formula, system, theory, remark, ²⁷Al Fermi contact coupling A_iso [MHz], b(²⁷Al) = (A∥ − A_iso)/2 [MHz]
α-alumina, "Al-site vacancy, charge +1, spin 1, about C1 symmetry, nucleus: Al with 6 O at 1.81 to 2.00 Å, 1.93 Å from the atom with the most spin", PBEsol on HSE06 geometries, the state is in doubt; the isotropic part lacks core polarization, -8.18, 0.39
aluminum nitride (AlN), "substitutional Cl impurity at the N site, charge -1, spin 1/2, about Cs symmetry, nucleus: Al with 4 N at 1.92 to 2.03 Å, 2.69 Å from the atom with the most spin", r²SCAN on HSE06 geometries, the isotropic part lacks core polarization, -32.1, -3.05